optB88-vdW//rev-vdW-DF2 gives the reaction WOF4* + H* → WOF3* + HF* on the W(110) surface (remark: the same calculation in rev-vdW-DF2 missed its lab check; the saddle is only one stage's, and another may be higher; a lower path, on which other bonds change too, may exist; DFT didn't follow the whole path) an E_act vs. separately adsorbed reactants of 2.11 eV.
rev-vdW-DF2 predicts that the reaction CCHCHCCHCHCH2CO* + O* → CCHCHCCHCHCHCO* + OH* on Rh(211) (remark: this method missed its lab check) has an E_act vs. separately adsorbed reactants of 1.42 eV.
RPBE//rev-vdW-DF2 gives the reaction CH3C(CH)C(CH2)CH2* + O* → CH3C(C)C(CH2)CH2* + OH* on Ru(10-15) an E_act vs. separately adsorbed reactants of 1.21 eV.
RPBE//rev-vdW-DF2 predicts that the surface step RhHCl2* + H* → RhCl2* + H2* on the Al/Rh-terminated (110) face of RhAl has an E_act vs. separately adsorbed reactants of 0.68 eV.
optB88-vdW//rev-vdW-DF2 gives Al(CH3)3_ads + MoO2Cl2_ads → Al(CH3)3Cl_ads + MoO2Cl_ads over Mo(111) (remark: the same calculation in rev-vdW-DF2 missed its lab check; only an estimate, as no saddle converged) an E_act vs. separately adsorbed reactants of 1.97 eV.
rev-vdW-DF2 gives the reaction MoCp2* + H* → Mo(Cp)* + CpH* on Mo/Si-terminated tetragonal MoSi2(110) (remark: this method missed its lab check; the saddle is only one stage's, and another may be higher; DFT didn't follow the whole path) an E_act vs. separately adsorbed reactants of 1.41 eV.
r2SCAN+rVV10//rev-vdW-DF2 predicts that the step SiH4* + Cl* → SiH3* + HCl* on the Ni-terminated δ-Ni2Si(100) surface (axis setting b < a < c) (remark: the same calculation in rev-vdW-DF2 missed its lab check) has an E_act vs. separately adsorbed reactants of 1.17 eV.
r2SCAN+rVV10//rev-vdW-DF2 predicts that the reaction NH3* + Cl* → NH2* + HCl* on Al/Sc-terminated Al3Sc(111) (remark: the same calculation in rev-vdW-DF2 missed its lab check) has an E_act vs. separately adsorbed reactants of 1.57 eV.